{"compound": "B₇N₄Sb₃", "space_group": "I4̄m2, tetragonal", "method": "SCAN+rVV10", "formation enthalpy [eV per atom]": 0.16}
{"compound": "Rb4CdP2", "space_group": "R-3m", "method": "HSE", "formation enthalpy [eV per atom]": -0.35}
{"compound": "Cd₃MgO₄", "space_group": "Pmmm, orthorhombic", "method": "GGA-PBEsol", "formation enthalpy [eV per atom]": -1.44}
{"compound": "Mn3Pb", "space_group": "P63/mmc", "method": "SevenNet-0 (machine-learned potential)", "formation enthalpy [eV per atom]": 0.43}
{"compound": "Cd₂Zn₃S₃Se₂", "space_group": "Imm2, orthorhombic", "method": "DFT-LDA", "formation enthalpy [eV per atom]": -0.72}
{"compound": "Hf₂GaC", "space_group": "R3̄m, rhombohedral", "method": "r²SCAN+rVV10", "formation enthalpy [eV per atom]": -0.86}
{"compound": "Pb₄Ge₃Sn", "space_group": "Cm, monoclinic", "method": "WC", "remark": "doubtful: it includes the strain energy of another functional's geometry", "formation enthalpy [eV per atom]": 0.25}
{"compound": "Ti6AlSiC4", "space_group": "P-6m2", "method": "vdW-DF2", "formation enthalpy [eV per atom]": -0.81}
{"compound": "Ti₃TaC₂", "space_group": "R3̄m, rhombohedral", "method": "r²SCAN", "formation enthalpy [eV per atom]": -0.74}
{"compound": "Hf₃RhCu₂", "space_group": "P4/mmm, tetragonal", "method": "TM", "formation enthalpy [eV per atom]": -0.33}
{"compound": "Hf₃VCN₂", "space_group": "I4mm, tetragonal", "method": "r²SCAN", "formation enthalpy [eV per atom]": -1.19}
{"compound": "RbGeO₆I", "space_group": "P312, trigonal", "method": "LAK", "formation enthalpy [eV per atom]": -1.28}
{"compound": "Sr₂Au₄ZnAgAl₄", "space_group": "C2/m, monoclinic", "method": "DFT-LDA", "remark": "doubtful: it includes the strain energy of another functional's geometry", "formation enthalpy [eV per atom]": -0.55}
{"compound": "NbWSbP", "space_group": "Imm2, orthorhombic", "method": "GGA-PBEsol", "formation enthalpy [eV per atom]": -0.28}
{"compound": "AsSe3S2F", "space_group": "P1", "method": "HSE06+D3(BJ)", "formation enthalpy [eV per atom]": -0.37}
{"compound": "Ti₃C₂As", "space_group": "P6₃/mmc, hexagonal", "method": "GGA-PBEsol", "formation enthalpy [eV per atom]": -0.98}
{"compound": "CdZnHg₂SeTe₃", "space_group": "Cm, monoclinic", "method": "PET-OMAD-S (machine-learned potential)", "formation enthalpy [eV per atom]": -0.28}
{"compound": "Zn₃PtGa₄", "space_group": "P4/mmm, tetragonal", "method": "r²SCAN+SOC", "formation enthalpy [eV per atom]": -0.02}
{"compound": "Y4GaN5", "space_group": "C2/m", "method": "GGA-PBEsol", "formation enthalpy [eV per atom]": -1.41}
{"compound": "In₂PSb", "space_group": "C2/m, monoclinic", "method": "HSE", "formation enthalpy [eV per atom]": 0.00}
{"compound": "Au₃AgCu₂", "space_group": "P4/mmm, tetragonal", "method": "HSE", "formation enthalpy [eV per atom]": -0.08}
{"compound": "K₂AuBi", "space_group": "Cmcm, orthorhombic", "method": "PET-OMAD-S (machine-learned potential)", "formation enthalpy [eV per atom]": -0.39}
{"compound": "ZnCd₅O₆", "space_group": "P31m, trigonal", "method": "HSE", "formation enthalpy [eV per atom]": -1.11}
{"compound": "HfPd₆Zn", "space_group": "P4/mmm, tetragonal", "method": "HSE", "formation enthalpy [eV per atom]": -0.77}
{"compound": "AlB₄N₅", "space_group": "Imm2, orthorhombic", "method": "TPSS", "remark": "doubtful: it includes the strain energy of another functional's geometry", "formation enthalpy [eV per atom]": -1.07}
{"compound": "Ti₆PdAu", "space_group": "Pm3̄, cubic", "method": "HSE", "remark": "doubtful: it includes the strain energy of another functional's geometry", "formation enthalpy [eV per atom]": -0.35}
{"compound": "Zn2Al", "space_group": "C2/m", "method": "GGA-PBEsol", "formation enthalpy [eV per atom]": 0.03}
{"compound": "Sr₂CdSb₂", "space_group": "Cmc2₁, orthorhombic", "method": "MS0", "formation enthalpy [eV per atom]": -0.90}
{"compound": "LiIn2SbTe2", "space_group": "I-4m2", "method": "rev-vdW-DF2", "formation enthalpy [eV per atom]": -0.48}
{"compound": "ZrTiV2N4", "space_group": "Pmmm", "method": "GGA-PBEsol", "formation enthalpy [eV per atom]": -1.46}
{"compound": "NaSnAlF6", "space_group": "P1", "method": "SG4", "remark": "doubtful: it includes the strain energy of another functional's geometry", "formation enthalpy [eV per atom]": -2.85}
{"compound": "KNa₂Au₃Sb₂", "space_group": "R3̄m, rhombohedral", "method": "DFT-LDA", "formation enthalpy [eV per atom]": -0.37}